First-principles data

## a shorted capacitor of wurtzite Al0.67Sc0.33N (0001) between Pt(111) electrodes, 8 cation planes thick, ordered alloy with zigzag chains of the rarer cation, fcc Pt strained to fit the film, abrupt single-domain model, with 2/3 N added for each outermost cation at its top interface, polarized away from the top interface
PBEsol on r²SCAN+rVV10 geometries results
remark: not checked against measurements; an electrode reconstructed
top-interface n-type SBH change from its stoichiometric value: 0.42 eV